According to PBEsol on HSE06 geometries, the Li_Ga–Li_i complex in hexagonal gallium(III) nitride (charge +1, spin 1, about Cs symmetry, nucleus: Ga with 4 N at 1.93 to 1.94 Å, 1.94 Å from the atom with the most spin) has a ⁶⁹Ga quadrupolar coupling constant C_Q of 9.93 MHz and a net unpaired spin inside the atomic Voronoi polyhedron of -0.002 electrons. At the r2SCAN on HSE06 geometries level, Hf on Ga's site next to Li on Ga's site in β-Ga2O3 in C2/m (charge +1, spin 1, on the Ga site with 4 O at a mean 1.84 Å and the Ga site with 6 O at a mean 2.00 Å, about C1 symmetry, nucleus: Ga with 6 O at 1.93 to 2.06 Å, 2.01 Å from the atom with the most spin) shows a ⁶⁹Ga quadrupolar coupling constant C_Q of 11.3 MHz and a net unpaired spin inside the atomic Voronoi polyhedron of -0.008 electrons. According to PBEsol on HSE06 geometries, the Ga_Mg–N_O complex in periclase (magnesia) (charge +1, spin 1/2, about C2v symmetry, nucleus: Ga with 1 N at 1.99 Å and 5 O at 2.02 to 2.06 Å, part of the defect, 1.99 Å from the atom with the most spin) has a ⁶⁹Ga quadrupolar coupling constant C_Q of -23.3 MHz and a net unpaired spin inside the atomic Voronoi polyhedron of -0.005 electrons. According to HSE06, the Ga_Al–Ga_Al complex in alpha-aluminum oxide in R-3c (charge +1, spin 1/2, about C1 symmetry, nucleus: Ga with 5 O at 1.84 to 2.04 Å, part of the defect, 2.39 Å from the atom with the most spin) has a ⁶⁹Ga quadrupolar coupling constant C_Q of 23.6 MHz, a η of 0.20, a net unpaired spin inside the atomic Voronoi polyhedron of 0.000 electrons, a local s-channel spin population (PAW-sphere projection) of -0.003 electrons, a N_p↑ − N_p↓ in the atom's PAW sphere of -0.004 electrons and an atomic d spin population ρ_d (PAW sphere) of 0.006 electrons.